Simulation summary

- Ca4AsS2Cl (I4/mmm): mTASK electron effective mass m* 0.45 mₑ
- SrBi2ZrO6 (R3), at 4 GPa: SevenNet-0 (machine-learned potential) average volume per atom 16 Å³/atom
- GaCuLu (P6₃/mmc): DFT-HSE06 bulk modulus B 86 GPa
- Al₂Cd₃Te₆ (R3): DFT-r2SCAN lowest zone-centre optic mode frequency (negative when imaginary) 36.76 cm-1, average electronic part of the relative permittivity 6.869, static refractive index n(0) averaged over directions 2.621